DFT results

crystal & space group & experiment & functional & remark & result \\
\hline
ScAlZr$_{2}$N$_{2}$ & P6$_{3}$/mmc & - & r²SCAN & - & cell volume per atom 15 A^3/atom \\
B$_{8}$SbAs$_{5}$P$_{2}$ & Pm & - & r²SCAN & - & B$_{0}$ 142 GPa \\
Na$_{2}$CrGe$_{8}$Te$_{11}$ & P1 & - & r²SCAN & - & maximum local magnetic moment 3.19 μB; magnetic polarization J 0.04 T; absolute spin polarisation at the Fermi level 39 %; energetic preference for ferromagnetism over the lowest-lying alternative ordering 18 meV per magnetic atom \\
Fe$_{2}$Pd$_{5}$Pt$_{2}$ & Cm & - & r²SCAN & - & cell volume per atom 15 A^3/atom \\
LaTaO$_{4}$ & C2/c & - & DD-RSH-CAM with spin-orbit coupling & - & calculated energy gap 6.9 eV \\
Sr$_{7}$In$_{3}$O$_{2}$ & Cmmm & - & r²SCAN & the magnetic order is undecided & maximum local magnetic moment 0.10 μB; magnetic polarization J 0.01 T; absolute spin polarisation at the Fermi level 12 % \\
La$_{4}$OsMo$_{5}$O$_{24}$ & P1 & - & r²SCANh & - & E$_{form}$ -2.6 eV/atom \\
low-temperature phase MnBi & P6$_{3}$/mmc & ordered moment = 4 μB (low-temperature phase, NiAs type, for Mn, 10 K, neutron diffraction), saturation magnetisation = 0.848 T (0 K) & r²SCAN & - & maximum local magnetic moment 4.13 μB; magnetic polarization J 0.94 T; absolute spin polarisation at the Fermi level 22 %; energetic preference for ferromagnetism over the lowest-lying alternative ordering 98 meV per magnetic atom \\
Mn2Co2PtSb2 & P-4m2 & - & r²SCAN & - & density ρ 9.68 g/cc; energy of cohesion 4.07 eV/atom; electronic density of states at the Fermi level N(E$_{F}$) 0.36 per eV per atom \\
Li5Ti10B24 & P6/mmm & - & r²SCAN & - & magnetic moment 0.0 Bohr magnetons per atom \\
Na2LiY2B3N6 & Pn-3m & - & r²SCAN & - & density ρ 3.44 g/cc; formation energy ΔE$_{cp}$ relative to the most competing phases 112 meV atom⁻¹; energy of cohesion 5.40 eV/atom \\
Pb2Rh2O7 & Fd-3m & - & r²SCAN & - & density ρ 9.26 g/cc; energy of cohesion 4.42 eV/atom \\